Computed values

Task: estimate the GGA-PBEsol result for Gd-doped wurtzite AlN with Gd on 8.33% of cation sites ((0001)-oriented film at 0% biaxial strain, single Al44Gd4N48 special quasirandom structure, monodomain) (remark: not checked against measurements).
Answer: piezoelectric constant e33 1.71 C/m2, piezoelectric constant e31 -0.67 C/m2, piezoelectric constant e15 -0.37 C/m2 and e31,f -1.31 C/m2

Task: estimate the r²SCAN result for wurtzite AlN with Mg on 16.7% of the cation sites and Ti on 16.7% of the cation sites (stress-free, one quasi-random Al32Mg8Ti8N48 cell, single domain) (remark: not checked against measurements).
Answer: piezoelectric constant e33 1.82 C/m2, piezoelectric constant e31 -0.56 C/m2, piezoelectric constant e15 -0.21 C/m2 and e31,f -1.39 C/m2

Q: What does r2SCAN+rVV10 give for wurtzite Al0.75Sc0.25N with Hf on 12.5% of the cation sites and compensating vacancies on 4.17% of the cation sites (stress-free, one quasi-random Al28Sc12Hf6N48 cell, single domain) (remark: not checked against measurements)?
A: The piezoelectric constant e33 is 3.09 C/m2, the piezoelectric constant e31 is -0.66 C/m2, the piezoelectric constant e15 is -0.16 C/m2 and the e31,f is -2.67 C/m2.

Q: What does GGA-PBEsol give for Mg-Zr co-doped wurtzite GaN with 16.7% Mg and 16.7% Zr on the cation sites ((0001)-oriented film at +2% biaxial strain, single Ga32Mg8Zr8N48 special quasirandom structure, monodomain) (remark: not checked against measurements)?
A: The piezoelectric constant e33 is 2.46 C/m2, the piezoelectric constant e31 is -0.36 C/m2, the piezoelectric constant e15 is -0.17 C/m2 and the e31,f is -1.66 C/m2.

Q: What does r2SCAN+rVV10 give for polar orthorhombic (Pca21) ZrO2 with Y on 12.5% of the cation sites and Mo on 6.25% of the cation sites (stress-free, one quasi-random Zr26Y4Mo2O64 cell, single domain, axis 1 the long one and 3 along the polarization as counted from fluorite) (remark: not checked against measurements)?
A: The piezoelectric constant e33 is -1.98 C/m2, the piezoelectric constant e31 is -2.19 C/m2, the piezoelectric constant e32 is -2.06 C/m2, the piezoelectric constant e15 is -0.30 C/m2 and the piezoelectric constant e24 is 0.72 C/m2.

Q: What does LDA give for aluminum-doped HfO2 in the polar Pca2_1 phase, Al on 12.5% of cation sites with compensating V_O on 3.12% of O sites (biaxially strained (+2%) (001) film, one Hf28Al4O62 special quasi-random supercell, monodomain state, direction 1 the long axis and direction 3 the polar axis, with P measured from fluorite) (remark: not checked against measurements; a more distorted form of the stress-free polar phase is lower)?
A: The piezoelectric constant e33 is -2.28 C/m2, the piezoelectric constant e31 is -1.81 C/m2, the piezoelectric constant e32 is -1.18 C/m2, the piezoelectric constant e15 is -0.15 C/m2 and the piezoelectric constant e24 is 0.54 C/m2.

Task: estimate the GGA-PBEsol result for gadolinium-doped Hf0.5Zr0.5O2 in the polar Pca2_1 phase, Gd on 6.25% of cation sites with compensating V_O on 1.56% of O sites (biaxially strained (-3%) (001) film, one Hf15Zr15Gd2O63 special quasi-random supercell, monodomain state, direction 1 the long axis and direction 3 the polar axis, with P measured from fluorite) (remark: not checked against measurements; functionals disagree widely).
Answer: piezoelectric constant e33 -0.66 C/m2

Q: What does r²SCAN give for polar orthorhombic (Pca21) ZrO2 with Ba on 3.12% of the cation sites and compensating vacancies on 1.56% of the O sites ((001) film at -1% biaxial strain, one quasi-random Zr31BaO63 cell, single domain, axis 1 the long one and 3 along the polarization as counted from fluorite) (remark: not checked against measurements)?
A: The piezoelectric constant e33 is -1.11 C/m2, the piezoelectric constant e31 is -1.38 C/m2, the piezoelectric constant e32 is -1.99 C/m2, the piezoelectric constant e15 is -0.20 C/m2 and the piezoelectric constant e24 is 0.70 C/m2.

Q: What does r²SCAN give for Y-doped wurtzite Al0.75Sc0.25N with Y on 8.33% of cation sites ((0001)-oriented film at +1% biaxial strain, single Al32Sc12Y4N48 special quasirandom structure, monodomain) (remark: not checked against measurements)?
A: The piezoelectric constant e33 is 2.57 C/m2, the piezoelectric constant e31 is -0.68 C/m2, the piezoelectric constant e15 is -0.22 C/m2 and the e31,f is -2.22 C/m2.

Q: What does r²SCAN give for wurtzite GaN with Mg on 4.17% of the cation sites and Ti on 4.17% of the cation sites (stress-free, one quasi-random Ga44Mg2Ti2N48 cell, single domain) (remark: not checked against measurements)?
A: The piezoelectric constant e33 is 0.79 C/m2, the piezoelectric constant e31 is -0.39 C/m2, the piezoelectric constant e15 is -0.26 C/m2 and the e31,f is -0.60 C/m2.

Task: estimate the HSE06 result for polar o-Hf0.5Zr0.5O2 co-doped on the cation sublattice with Ca (6.25%) and Nb (12.5%) (zero external stress, one Hf13Zr13Nb4Ca2O64 SQS supercell, one domain, index 1 for the long axis and 3 for the polar axis, pointing along P relative to fluorite) (remark: not checked against measurements).
Answer: piezoelectric constant e33 -1.69 C/m2, piezoelectric constant e31 -2.57 C/m2, piezoelectric constant e32 -1.85 C/m2, piezoelectric constant e15 -0.29 C/m2 and piezoelectric constant e24 0.86 C/m2

Task: estimate the r2SCAN+rVV10 result for wurtzite GaN with La on 33.3% of the cation sites ((0001) film at 0% biaxial strain, one quasi-random Ga32La16N48 cell, single domain) (remark: not checked against measurements).
Answer: piezoelectric constant e33 1.05 C/m2, piezoelectric constant e31 -1.02 C/m2, piezoelectric constant e15 -0.76 C/m2 and e31,f -1.52 C/m2

Q: What does HSE06 give for Y,Sc-codoped polar orthorhombic (Pca2_1) Hf0.5Zr0.5O2 with Y on 3.12% and Sc on 3.12% of the cation sites and compensating vacancies on 1.56% of the O sites (zero external stress, one Hf15Zr15YScO63 SQS supercell, one domain, index 1 for the long axis and 3 for the polar axis, pointing along P relative to fluorite) (remark: not checked against measurements)?
A: The piezoelectric constant e33 is -1.16 C/m2, the piezoelectric constant e31 is -1.62 C/m2, the piezoelectric constant e32 is -1.39 C/m2, the piezoelectric constant e15 is -0.26 C/m2 and the piezoelectric constant e24 is 0.58 C/m2.

Q: What does HSE06 give for B-doped wurtzite GaN with B on 2.08% of cation sites (fully relaxed, single Ga47BN48 SQS, single domain) (remark: not checked against measurements)?
A: The piezoelectric constant e33 is 0.75 C/m2, the piezoelectric constant e31 is -0.41 C/m2, the piezoelectric constant e15 is -0.28 C/m2 and the e31,f is -0.59 C/m2.

Task: estimate the HSE06 result for Y-doped wurtzite Ga0.75Sc0.25N with Y on 4.17% of cation sites (fully relaxed, single Ga34Sc12Y2N48 SQS, single domain) (remark: not checked against measurements).
Answer: piezoelectric constant e33 1.64 C/m2, piezoelectric constant e31 -0.51 C/m2, piezoelectric constant e15 -0.27 C/m2 and e31,f -1.29 C/m2

Task: estimate the LDA result for wurtzite AlN with Mg on 16.7% of the cation sites and Si on 16.7% of the cation sites ((0001) film at 0% biaxial strain, one quasi-random Al32Mg8Si8N48 cell, single domain) (remark: not checked against measurements).
Answer: piezoelectric constant e33 1.59 C/m2, piezoelectric constant e31 -0.64 C/m2, piezoelectric constant e15 -0.36 C/m2 and e31,f -1.16 C/m2